Computed values

a Si dangling bond (backed by two O and one Si) near the interface of SiO2 on Si(110), 1.4 Å into the amorphous SiO2 from interface 1, total charge 0, reaction: among the atoms of Si• + H2S, a step that breaks S-H and forms Si-H by RPBE + transition-state theory with a kT/h prefactor (remark: one path at one site in one model; a more direct path may be much lower; the products have a lower arrangement; not checked against measurements) => log10 of the zero-point-corrected reverse rate per second (at 125 °C) 10.1, log10 of the zero-point-corrected reverse rate per second (at 400 °C) 11.5